Task: estimate the DFT (PBEsol) result for MgHgZn4S6 (R3m, #160).
Answer: hole effective mass (harmonic mean over directions) 0.503 m0